Simulation summary

Crystal, System, Functional, Remark, Result
reaction Ru(chd)* → Ru(cyclo[CH2CHCHCHCHCH])* + H* on Ru/Si-terminated CsCl-type RuSi(110), "chd: 1,3-cyclohexadiene", optB88-vdW//rev-vdW-DF2, this method puts whole depositions too far uphill, "reaction energy E_rxn, non-interacting separate adsorbates 0.16 eV"
HN(CH₃)₂_ads on molybdenum (111), -, rev-vdW-DF2, this method missed its lab check, adsorption energy E_ads (negative = bound) -1.31 eV; E_f [CH₄(g)/NH₃(g)/H₂(g) reference] 0.58 eV
the gas-phase dissociative electron attachment e⁻ + Rh(EtCp)(CO)2 → Rh(CO)2 + EtCp⁻, -, PBE0-D3(BJ)//ωB97X-D3(BJ), not checked against measurements, thermochemical reaction threshold ΔE(0 K) 2.06 eV
attack of H₃PO₄ on Si(OH)₃-OGa(OH)₂(H₂O) (a cluster representing gallium silicate) that breaks the Si–O bond in water, "3 extra explicit H2O, [etchant] = 1 M, associative pathway", ωB97M-V/SMD//B3LYP-D4, "this method missed its lab check; the metal has fewer neighbors than in many solids, so may react far more easily than its film; the metal may hold too few waters; forms with a further bridge, which can be much lower, were left out", Δ‡G at 25 °C (greatest increase from the reactants or any preceding local minimum) 65.9 kJ/mol; log10 of the reaction rate per bond in 1/s from the Eyring equation at 25 °C with 1 M etchant 1.2